α-cristobalite SiO2(101) with 4.9 single silanols per nm², etch step (*CH2)SiF2(CH3) + HF(g) + NH3(g) → *CH3 + NH3(g) + SiF3(CH3)(g) (HF breaking the last Si-C back bond, with NH3 as the proton's relay), 1.63 nm² cell by HSE06-D3(BJ)//r2SCAN+rVV10 with a ωB97M-V cluster correction (remark: r2SCAN+rVV10 missed its lab check on barriers; a higher saddle may lie on the way; a lower adsorbed state, with the proton already passed, may exist; the saddle covers only a later part of the step) => activation barrier (from the adsorbed state) 1.52 eV
Si(111), with one F on each top Si atom, etch step (*Si)3SiF + HCl(g) → (*Si)2SiClF + *SiH (HCl breaking the Si-Si back bond), 1.15 nm² cell by rev-vdW-DF2//r2SCAN+rVV10 (remark: r2SCAN+rVV10 missed its lab check on barriers) => activation barrier (from the adsorbed state) 1.68 eV, transition-state energy (relative to the separated reactants) 1.59 eV, reverse barrier 1.68 eV, overall barrier (largest rise from any state to a later one) 1.68 eV
2×1 reconstruction of the clean Si(001) surface, reaction BH3(g) → BH2* + H* (dissociative adsorption; BH2 goes to the Ge atom and H to the Si atom) at the two atoms of one dimer (bare Si and bare Ge), 2.36 nm² slab cell by HSE06-D3(BJ)//r2SCAN+rVV10 (remark: r2SCAN+rVV10 missed its lab check on barriers) => activation barrier (from the adsorbed state) 0.11 eV, transition-state energy (relative to the separated reactants) -1.69 eV